{"formula": "clean Si(001)-2×1, strained by −1.5% in its plane", "case": "neutral Te atom on Si's site, 2.29 nm² cell", "xc": "r2SCAN+rVV10", "remark": "this method missed its lab check; may include the trapping of the dopant's carrier", "segregation energy from the ninth atomic layer to the second atomic layer (negative if favourable) [eV]": -1.48, "segregation energy from the ninth atomic layer to the third atomic layer (between the dimer rows) (negative if favourable) [eV]": -0.71, "segregation energy from the ninth atomic layer to the sixth atomic layer (negative if favourable) [eV]": -0.27}